crystal  space group  theory  result
C6H4BF3N2Se  P-1  r2SCAN+rVV10  elastic tensor component C45 2.2 GPa; elastic tensor component C46 -1.7 GPa; elastic tensor component C56 -3.4 GPa
Al1 Ta6 W5  Immm  r2SCAN meta-GGA  computed energy gap including spin-orbit interaction 0.00 eV
Cl6 Pd1 Zn2  C2/c  r2SCAN+rVV10  formation energy per atom -1.14 eV atom⁻¹
Cr3 Mn1 Se8  R-3m  r2SCAN+rVV10  magnetic moment 0.83 μB per atom
Fe6 Hf1 Zn6  Immm  r2SCAN meta-GGA  formation energy per atom 0.00 eV atom⁻¹
Ba1 Np2 O6 Sr1  Cmmm  r2SCAN meta-GGA  formation energy per atom -3.38 eV atom⁻¹
Cr1 Ge2 Ni9  P4/mmm  r2SCAN meta-GGA  imaginary part of the interband dielectric function at 0.5 eV 67; imaginary part of the interband dielectric function at 0.75 eV 65; imaginary part of the interband dielectric function at 1 eV 66; imaginary part of the interband dielectric function at 1.25 eV 57; imaginary part of the interband dielectric function at 1.5 eV 51; imaginary part of the interband dielectric function at 2 eV 25
B12 H12 Th1  Cc  r2SCAN meta-GGA  average volume per atom 9.9 Å³/atom
Ce1 Se3 Tl3  P21/m  r2SCAN+rVV10  energy above hull (E_hull) 13 meV atom⁻¹; E_coh 3.86 eV atom⁻¹; crystallographic density Dx 7.08 g/cm3; E_form (SOC) -1.013 eV atom⁻¹
Al1 Fe1 Mn1 W1  F-43m  r2SCAN meta-GGA  shear modulus 165 GPa; Young's modulus (Y) 409 GPa; transverse contraction ratio 0.24; crystallographic density Dx 10.9 g/cm3; bulk modulus B 266 GPa; universal anisotropy index A^U 0.00
Mn1 Sn2 Te3  Pnma  HSE06 hybrid DFT  computed smallest direct band-gap energy Eg,dir 0.89 eV; computed energy gap including spin-orbit interaction 0.81 eV
Ba5 Bi2 O1 S1  P4/mmm  r2SCAN + spin-orbit coupling  energy separation of the spin-split valence bands 0.00 meV; valence-band linear Rashba/Dresselhaus spin-splitting coefficient 0.00 eV Å; spin-splitting energy ΔE (CB) 0.00 meV; conduction-band spin-splitting constant α 0.00 eV Å